compound & space group & functional & remark & net magnetization [μ_B/atom] & experiment \\
\hline
IrOsTi₃ & P4mm, No. 99 & DFT-PBEsol & - & 0.0 & - \\
CoCu₉O₅ & P2/c, No. 13 & r2SCAN+rVV10 & the magnetic order is undecided & 0.0 & - \\
O₄SiTh & I4₁/amd, No. 141 & PBE0 & - & 0.0 & - \\
Cu₃InO₆ & Ia3̄, No. 206 & DFT (r2SCAN) & the magnetic order is undecided & 0.0 & - \\
BaBe₂P₂ & I4/mmm, No. 139 & DFT (r2SCAN) & - & 0.0 & - \\
FeB-type BHf & - & DFT (r2SCAN) & - & 0.0 & - \\
AlFeGe & P4/nmm, No. 129 & DFT (r2SCAN) & - & 0.0 & - \\
PtSe & P42/mmc & DFT (r2SCAN) & - & 0.0 & - \\
Ag₄O₅Ru & R3̄m, No. 166 & DFT (r2SCAN) & - & 0.0 & - \\
Ti6Cr6Ge3SiSb2 & P-6 & DFT-PBEsol & - & 0.3 & - \\
S & R-3m & rev-vdW-DF2 & - & 0.0 & - \\
Fe₄Mg₃MnMo₄O₁₆ & P2, No. 3 & r2SCAN+U & the magnetic order is undecided & 0.0 & - \\
BBaO₄Y & Pmma, No. 51 & DFT (r2SCAN) & - & 0.0 & - \\
CoHfLaSi & P2₁/m, No. 11 & DFT (r2SCAN) & - & 0.2 & - \\
In₁₂P₁₀S₃ & Cmc2₁, No. 36 & r2SCAN+rVV10 & - & 0.0 & - \\
wolframite-type MgMoO₄ & P2/c, No. 13 & DFT (r2SCAN) & - & 0.0 & - \\
GeSi₃ & R3̄m, No. 166 & DFT (r2SCAN) & - & 0.0 & - \\
AsBaGeInMnNi₃Zn & P4/nmm, No. 129 & DFT (r2SCAN) & - & 0.0 & - \\
Fe₃O₄ & Pmma, No. 51 & r2SCANh & - & 0.6 & Fe3O4 (magnetite, Fd-3m): saturation moment per atom 0.586 μB (0 K) \\
Mg₃N₃Y & R3m, No. 160 & DFT (r2SCAN) & - & 0.0 & - \\
Te2SO3 & Pmn21 & r2SCAN+rVV10 & - & 0.0 & - \\
LaNbS₄ & I4/mcm, No. 140 & r2SCAN+rVV10 & - & 0.0 & - \\
ZrWMoO7 & C2/m & r2SCAN+rVV10 & the magnetic order is undecided & 0.0 & - \\
HgLiNaO₂ & P4/nmm, No. 129 & DFT (r2SCAN) & - & 0.0 & - \\